Computed values

1. monoclinic HfO2, Pb_Hf, net spin 1 μB at charge -1 and 0 μB at charge -2: DFT (r2SCAN) (remark: one charge is never the lowest (negative U); the host also self-traps holes; such values missed their lab check) photoluminescence linewidth at 0 K for recombination of a valence-band hole with the defect in charge state -2 0.51 eV